DFT results

CoFeSi<sub>2</sub> (P4/mmm) by DFT-HSE06 → single-crystal elastic constant C13 177.2 GPa, single-crystal elastic constant C33 236.4 GPa, single-crystal elastic constant C44 80.23 GPa, largest on-site spin moment 0.988 μ_B, Poisson's ratio (Voigt–Reuss–Hill average) 0.345, longitudinal wave velocity of the polycrystalline aggregate 6.830 km s⁻¹
BeHgZn₂Te₄ (#82) by DFT-PBEsol → single-crystal elastic constant C13 39.98 GPa, single-crystal elastic constant C33 70.78 GPa, single-crystal elastic constant C44 31.44 GPa, Poisson's ratio (Voigt–Reuss–Hill average) 0.296, longitudinal wave velocity of the polycrystalline aggregate 3.587 km s⁻¹, transverse elastic wave velocity in the polycrystal 1.930 km s⁻¹